Calculated properties

BiSbTe₂ (P3m1, trigonal) / PBE+D3(BJ) / calculated gap between filled and empty levels 0.081 eV
antimony(III) telluride (R3̄m, rhombohedral), tin at the antimony position (Sn_Sb), -1% (0001) epitaxial strain, dopant fraction 1/14 / PBE+D3(BJ) / calculated gap between filled and empty levels 0.000 eV
S₆SnTi₂ (P3̄m1, trigonal), bismuth at the sulfur position (Bi_S) (site 1 of 3), x_Bi = 16.7% / LDA (VWN) / calculated gap between filled and empty levels 0.000 eV
YAl3O6 (R3), neutral Al vacancy (site 1 of 3), 40-atom cell / DFT (LDA) / calculated gap between filled and empty levels 0.027 eV
AlIn₂Sb₃ (P3m1, trigonal) / DFT-PBEsol / calculated gap between filled and empty levels 0.123 eV
SnSi7C8 (Pm), neutral Si vacancy (site 7 of 7), 32-atom cell / DFT-HSE06 / calculated gap between filled and empty levels 0.838 eV
Cd₅O₆Zn (P3̄m1, trigonal), neutral oxygen-site vacancy (V_O) (site 3 of 3), 36-atom simulation cell / HSE03 (remark: doubtful: the moment doesn't fit the electron count, so bands are partly filled on this k-mesh) / calculated gap between filled and empty levels 0.000 eV / net spin moment of the cell 0.509 μB / largest spin moment on one atom 0.044 μB
ordered Cd₀.₆Hg₀.₄Te (Cm, monoclinic), antimony at the tellurium position (Sb_Te) (site 4 of 5), 1/15 substitution / DFT-PBE / calculated gap between filled and empty levels 0.000 eV
trigonal tellurium, neutral vacancy (V_Te), 27-atom simulation cell / PBEsol+D3(BJ) / calculated gap between filled and empty levels 0.000 eV
ordered In₀.₇₅Ga₀.₂₅Se (Cm, monoclinic), +1% biaxial strain in the (101̄0) plane / rVV10 / calculated gap between filled and empty levels 0.020 eV
In2Al3As4Sb (Cm), Si substituting for As (site 4 of 4), 1 in 12 / DFT-PBE / calculated gap between filled and empty levels 0.000 eV
kesterite CZTS / DFT-PBE / calculated gap between filled and empty levels 0.044 eV
ordered Si₁.₅Ge₁.₅N₄ (Pm, monoclinic), carbon at the nitrogen position (C_N) (site 5 of 8), x_C = 12.5% / PBE0@PBE / calculated gap between filled and empty levels 2.104 eV / net spin moment of the cell 0.997 μB / largest spin moment on one atom 0.225 μB
BiSbTe₃ (C2/m, monoclinic) / PBEsol+D3(BJ) / calculated gap between filled and empty levels 0.041 eV
ordered Ga₀.₅Al₀.₅BN₂ (R3m, rhombohedral), cadmium at the gallium position (Cd_Ga), 1/4 substitution / DFT (LDA) / calculated gap between filled and empty levels 0.000 eV
ordered Y₃Sc₀.₅Al₀.₅N₄ (C2/m, monoclinic) / DFT (LDA) / calculated gap between filled and empty levels 0.123 eV